compound  case  theory  remark  result
a-In–Ga–Zn–O with cation ratio In:Ga:Zn = 2:1:2  O atom (bonded to 3 In and 1 Zn; 3.31 Å from the defect) at an O vacancy (charge +2; the missing O was bonded to 2 In, 1 Ga and 1 Zn; nearest metals Ga at 2.1 Å, Zn at 2.4 Å, In at 2.4 Å, In at 2.7 Å and Ga at 3.0 Å)  HSE06 on r2SCAN geometries  such values missed their lab check; a learned potential made the glass; includes a lasting rearrangement of the glass; the sign means little, as η is near 1  nuclear quadrupole coupling constant C_Q of ¹⁷O 1.62 MHz
amorphous In-Ga-Zn oxide (In:Ga:Zn = 1:4:1)  O atom (of a hydroxyl; neighbours Ga at 1.88 Å (which has 4 O), In at 2.10 Å (6 O); H at 0.974 Å; 0.97 Å from the defect) at interstitial H (charge -1; as a hydroxyl; nearest metals Ga at 2.5 Å, Ga at 2.6 Å, In at 2.8 Å, Ga at 2.8 Å and Ga at 3.6 Å)  r²SCAN  such values missed their lab check; a learned potential made the glass; metals trap two of the electrons, and in HSE06 such forms are almost never as stable as charge +1; the sign means little, as η is near 1  nuclear quadrupole coupling constant C_Q of ¹⁷O 6.66 MHz; asymmetry parameter of the nuclear quadrupole interaction 0.94
a-In–Ga–Zn–O with cation ratio In:Ga:Zn = 2:3:1  O atom (neighbours Ga at 1.95 Å (which has 4 O), In at 2.09 Å (4 O), In at 2.26 Å (5 O), In at 2.43 Å (6 O); 2.96 Å from the defect) at an O vacancy holding one H (charge +1; as H on metal; the missing O was bonded to 2 In and 2 Ga; nearest metals Ga at 1.9 Å, In at 2.3 Å, Ga at 2.5 Å, In at 2.8 Å and Ga at 3.6 Å)  HSE06 on r2SCAN geometries  such values missed their lab check; a learned potential made the glass  nuclear quadrupole coupling constant C_Q of ¹⁷O 3.41 MHz; asymmetry parameter of the nuclear quadrupole interaction 0.64
a-In–Ga–Zn–O with cation ratio In:Ga:Zn = 10:1:1  O atom (bonded to 2 In and 1 Zn; to 3 In and 1 Zn without the defect; 2.72 Å from the defect) at interstitial H (charge -1; as H on metal; nearest metals In at 1.9 Å, In at 2.0 Å, Zn at 2.5 Å, In at 3.0 Å and In at 3.6 Å)  HSE06 on r2SCAN geometries  such values missed their lab check; a learned potential made the glass; usually not the lowest form at this charge  nuclear quadrupole coupling constant C_Q of ¹⁷O 3.41 MHz
a-In–Ga–Zn–O with cation ratio In:Ga:Zn = 2:1:3  O atom (bonded to 3 In and 1 Ga; to 2 In and 1 Ga without the defect; 3.64 Å from the defect) at an O vacancy with one H 3.6 Å away (charge -1; as H on metal; the missing O was bonded to 1 In, 2 Ga and 1 Zn; the metals nearest to the vacant site are Ga at 1.3 Å, In at 1.7 Å, Zn at 2.7 Å, Ga at 3.1 Å and Zn at 3.3 Å)  HSE06 on r2SCAN geometries  such values missed their lab check; a learned potential made the glass; metals trap two of the electrons, and in HSE06 such forms are almost never as stable as charge +1  nuclear quadrupole coupling constant C_Q of ¹⁷O -2.68 MHz
amorphous InGaZnO4  O atom (bonded to 1 In, 1 Ga and 1 Zn; 2.87 Å from the defect) at an O vacancy holding one H (charge -1; as H on metal; the missing O was bonded to 1 In, 1 Ga and 1 Zn; nearest metals Ga at 1.7 Å, Zn at 1.7 Å, In at 2.4 Å, Ga at 2.6 Å and In at 2.9 Å)  LAK on r2SCAN geometries  such values missed their lab check; a learned potential made the glass; it may ionize in a larger cell; metals trap two of the electrons, and in HSE06 such forms are almost never as stable as charge +1  nuclear quadrupole coupling constant C_Q of ¹⁷O 4.30 MHz
amorphous In-Ga oxide (In:Ga = 1:5)  O atom (bonded to 1 In and 2 Ga at 1.85 to 2.09 Å), defect-free, quenched sample 6  r2SCAN with semicore states  such values missed their lab check; a learned potential made the glass  nuclear quadrupole coupling constant C_Q of ¹⁷O 5.93 MHz
amorphous In-Zn oxide (In:Zn = 5:1)  O atom (bonded to 3 In and 1 Zn; 3.29 Å from the defect) at an O vacancy holding one H (charge +1; as H on metal; the missing O was bonded to 2 In and 2 Zn; nearest metals Zn at 1.9 Å, In at 2.2 Å, In at 2.3 Å, Zn at 2.7 Å and In at 3.8 Å)  LAK on r2SCAN geometries  such values missed their lab check; a learned potential made the glass; the sign means little, as η is near 1  nuclear quadrupole coupling constant C_Q of ¹⁷O 2.60 MHz
amorphous gallium zinc oxide with an atomic Ga:Zn ratio of 2:1  O atom (bonded to 2 Ga and 1 Zn; 3.24 Å from the defect) at an O vacancy with two H 3.4 and 5.8 Å away (charge +2; as one H on metal and a hydroxyl; the missing O was bonded to 2 Ga and 1 Zn; the metals nearest to the vacant site are Ga at 1.7 Å, Ga at 2.0 Å, Zn at 2.2 Å, Ga at 3.3 Å and Zn at 3.4 Å)  HSE06 on r2SCAN geometries  such values missed their lab check; a learned potential made the glass; includes a lasting rearrangement of the glass  nuclear quadrupole coupling constant C_Q of ¹⁷O 6.04 MHz
amorphous indium gallium oxide with an atomic In:Ga ratio of 1:2  O atom (bonded to 1 In and 2 Ga; 3.34 Å from the defect) at interstitial H (charge -1; as H on metal; nearest metals Ga at 1.5 Å, Ga at 2.5 Å, Ga at 3.0 Å, Ga at 3.1 Å and Ga at 3.3 Å)  LAK on r2SCAN geometries  such values missed their lab check; a learned potential made the glass; usually not the lowest form at this charge  nuclear quadrupole coupling constant C_Q of ¹⁷O 5.10 MHz
a-In–Ga–Zn–O with cation ratio In:Ga:Zn = 4:2:3  O atom (bonded to 3 In and 1 Zn; 3.63 Å from the defect) at an O vacancy with one H 2.2 Å away (charge -1; as H on metal; the missing O was bonded to 2 In and 2 Ga; the metals nearest to the vacant site are In at 1.5 Å, Zn at 1.7 Å, In at 2.3 Å, Ga at 2.8 Å and Ga at 3.7 Å)  LAK on r2SCAN geometries  such values missed their lab check; a learned potential made the glass; metals trap two of the electrons, and in HSE06 such forms are almost never as stable as charge +1  nuclear quadrupole coupling constant C_Q of ¹⁷O 2.21 MHz
amorphous In-Ga oxide (In:Ga = 2:1)  O atom (bonded to 4 In at 2.11 to 2.43 Å), defect-free, quenched sample 7  r2SCAN with semicore states  such values missed their lab check; a learned potential made the glass  nuclear quadrupole coupling constant C_Q of ¹⁷O 2.82 MHz
amorphous In-Ga-Zn oxide (In:Ga:Zn = 1:2:1)  O atom (bonded to 2 Ga and 1 Zn; to 2 Ga and 2 Zn without the defect; 2.07 Å from the defect) at an O vacancy (charge +2; the missing O was bonded to 2 Ga and 1 Zn; nearest metals Zn at 2.1 Å, Ga at 2.3 Å, Ga at 2.9 Å, Ga at 3.0 Å and Zn at 3.7 Å)  HSE06 on r2SCAN geometries  such values missed their lab check; a learned potential made the glass  nuclear quadrupole coupling constant C_Q of ¹⁷O 6.19 MHz
amorphous indium zinc oxide with an atomic In:Zn ratio of 1:1  O atom (bonded to 1 In and 2 Zn; 2.55 Å from the defect) at an O vacancy with one H 3.6 Å away (charge -1; as H on metal; the missing O was bonded to 1 In and 3 Zn; the metals nearest to the vacant site are In at 2.0 Å, Zn at 2.1 Å, In at 2.4 Å, In at 2.6 Å and Zn at 3.1 Å)  r²SCAN  such values missed their lab check; a learned potential made the glass; it may ionize in a larger cell; metals trap two of the electrons, and in HSE06 such forms are almost never as stable as charge +1  nuclear quadrupole coupling constant C_Q of ¹⁷O -4.69 MHz; asymmetry parameter of the nuclear quadrupole interaction 0.63
Ga<sub>2</sub>O<sub>3</sub> in the amorphous state  O atom (bonded to 3 Ga; 2.84 Å from the defect) at interstitial H (charge -1; as a hydroxyl; nearest metals Ga at 2.4 Å, Ga at 2.6 Å, Ga at 2.6 Å, Ga at 2.7 Å and Ga at 2.8 Å)  HSE06 on r2SCAN geometries  such values missed their lab check; a learned potential made the glass; metals trap two of the electrons; includes a lasting rearrangement of the glass  nuclear quadrupole coupling constant C_Q of ¹⁷O 6.12 MHz
amorphous indium gallium oxide with an atomic In:Ga ratio of 1:1  O atom (bonded to 3 In and 1 Ga; 2.78 Å from the defect) at an O vacancy with one H 2.1 Å away (charge -1; as H on metal; the missing O was bonded to 2 In and 1 Ga; the metals nearest to the vacant site are Ga at 1.6 Å, In at 2.0 Å, In at 2.2 Å, In at 3.7 Å and Ga at 3.7 Å)  r²SCAN  such values missed their lab check; a learned potential made the glass; it may ionize in a larger cell; metals trap two of the electrons, and in HSE06 such forms are almost never as stable as charge +1; the sign means little, as η is near 1  nuclear quadrupole coupling constant C_Q of ¹⁷O 2.64 MHz; asymmetry parameter of the nuclear quadrupole interaction 0.97
a-In–Ga–Zn–O with cation ratio In:Ga:Zn = 2:1:1  O atom (bonded to 2 In, 1 Ga and 1 Zn; 3.38 Å from the defect) at an O vacancy holding one H (charge -1; as H on metal; the missing O was bonded to 1 In, 1 Ga and 1 Zn; nearest metals Ga at 1.5 Å, In at 1.8 Å, Zn at 2.1 Å, In at 3.6 Å and In at 3.6 Å)  r²SCAN  such values missed their lab check; a learned potential made the glass; it may ionize in a larger cell; metals trap two of the electrons, and in HSE06 such forms are almost never as stable as charge +1  nuclear quadrupole coupling constant C_Q of ¹⁷O 1.42 MHz; asymmetry parameter of the nuclear quadrupole interaction 0.78
amorphous indium zinc oxide with an atomic In:Zn ratio of 1:2  O atom (bonded to 1 In and 3 Zn; 3.04 Å from the defect) at an O vacancy (charge +2; the missing O was bonded to 1 In and 3 Zn; nearest metals Zn at 1.6 Å, Zn at 2.2 Å, Zn at 2.2 Å, In at 3.2 Å and In at 3.3 Å)  LAK on r2SCAN geometries  such values missed their lab check; a learned potential made the glass; includes a lasting rearrangement of the glass  nuclear quadrupole coupling constant C_Q of ¹⁷O -3.50 MHz
a-In–Ga–Zn–O with cation ratio In:Ga:Zn = 5:1:3  O atom (bonded to 2 In and 1 Zn; to 3 In and 1 Zn without the defect; 3.44 Å from the defect) at an O vacancy (charge +2; the missing O was bonded to 3 In and 1 Zn; nearest metals Zn at 2.1 Å, In at 2.5 Å, In at 2.6 Å, In at 2.8 Å and Zn at 3.1 Å)  r²SCAN  such values missed their lab check; a learned potential made the glass; includes a lasting rearrangement of the glass  nuclear quadrupole coupling constant C_Q of ¹⁷O 4.43 MHz; asymmetry parameter of the nuclear quadrupole interaction 0.69
amorphous indium gallium oxide with an atomic In:Ga ratio of 3:1  O atom (bonded to 1 In and 2 Ga at 1.87 to 2.27 Å), no defects, quench #5  r2SCAN with semicore states  such values missed their lab check; a learned potential made the glass  nuclear quadrupole coupling constant C_Q of ¹⁷O -4.19 MHz
a-In–Ga–Zn–O with cation ratio In:Ga:Zn = 5:1:6  O atom (neighbours Ga at 1.86 Å (which has 4 O), Ga at 1.92 Å (3 O), In at 2.11 Å (6 O); 3.03 Å from the defect) at an O vacancy with one H 2.7 Å away (charge -1; as H on metal; the missing O was bonded to 1 In, 1 Ga and 1 Zn; the metals nearest to the vacant site are Ga at 1.6 Å, Zn at 1.7 Å, In at 2.3 Å, Zn at 3.2 Å and Zn at 3.7 Å)  r²SCAN  such values missed their lab check; a learned potential made the glass; it may ionize in a larger cell; metals trap two of the electrons, and in HSE06 such forms are almost never as stable as charge +1  nuclear quadrupole coupling constant C_Q of ¹⁷O 5.12 MHz; asymmetry parameter of the nuclear quadrupole interaction 0.42
amorphous indium zinc oxide with an atomic In:Zn ratio of 1:5  O atom (bonded to 4 Zn; 3.74 Å from the defect) at interstitial H (charge +1; as a hydroxyl; nearest metals Zn at 2.3 Å, Zn at 2.4 Å, Zn at 2.5 Å, Zn at 2.6 Å and Zn at 3.1 Å)  HSE06 on r2SCAN geometries  such values missed their lab check; a learned potential made the glass  nuclear quadrupole coupling constant C_Q of ¹⁷O -3.56 MHz
amorphous In-Ga-Zn oxide (In:Ga:Zn = 3:1:1)  O atom (bonded to 2 In and 1 Ga; 3.06 Å from the defect) at an O vacancy with one H 3.6 Å away (charge -1; as H on metal; the missing O was bonded to 3 In; the metals nearest to the vacant site are Ga at 1.7 Å, In at 1.7 Å, In at 2.3 Å, In at 3.1 Å and In at 3.1 Å)  r²SCAN  such values missed their lab check; a learned potential made the glass; it may ionize in a larger cell; metals trap two of the electrons, and in HSE06 such forms are almost never as stable as charge +1  nuclear quadrupole coupling constant C_Q of ¹⁷O 4.94 MHz; asymmetry parameter of the nuclear quadrupole interaction 0.72
amorphous indium zinc oxide with an atomic In:Zn ratio of 2:1  O atom (neighbours Zn at 2.04 Å (which has 4 O), In at 2.17 Å (5 O), In at 2.18 Å (5 O), In at 2.50 Å (5 O); 2.21 Å from the defect) at an O vacancy (charge +2; the missing O was bonded to 3 In and 1 Zn; nearest metals Zn at 2.1 Å, In at 2.4 Å, In at 2.5 Å, In at 3.0 Å and Zn at 3.7 Å)  LAK on r2SCAN geometries  such values missed their lab check; a learned potential made the glass; includes a lasting rearrangement of the glass  nuclear quadrupole coupling constant C_Q of ¹⁷O 1.70 MHz; asymmetry parameter of the nuclear quadrupole interaction 0.48